First-principles data

[HSE06 on r2SCAN geometries] amorphous indium-gallium oxide (1:1 In:Ga), In atom (bonded to 6 O at 2.10 to 2.36 Å), pristine structure from quench run 4 (remark: such values missed their lab check, which had only other elements; a learned potential made the glass): C_Q(¹¹⁵In) = -189 MHz
[HSE06 on r2SCAN+rVV10 geometries] freestanding anatase-phase (I41/amd) TiO2 nanosheet with (001) faces and 6 cation layers, clean film held at +2% biaxial lattice strain (remark: not checked against measurements; the k-mesh can miss a band edge): electron affinity E_vac − EC (bulk EC, avg. of both faces) = 4.29 eV
[rev-vdW-DF2] CH2CHCCH adsorbed on the (110) facet of Al3Ta with Al as the terminating layer: ΔZPVE on adsorption = 0.02 eV, net adsorbate charge (Bader partitioning of the electron density) = -2.81 e, work function shift on adsorption at 1 adsorbate per 1.4 nm² = 0.17 eV, ω_max of the adsorbate (harmonic) = 2955 cm-1
[r2SCAN+rVV10] CaTiO3-based perovskite alloy with 4 La on the Ca sublattice and 4 Al on the Ti sublattice per 8 formula units, single SQS, relaxed to zero stress (remark: not checked against measurements; the perovskite cell's tilts and polarity may come from its cation order): ΔE vs. 0.5 CaTiO3 (perovskite) + 0.5 LaAlO3 (perovskite) = 82.5 meV per formula unit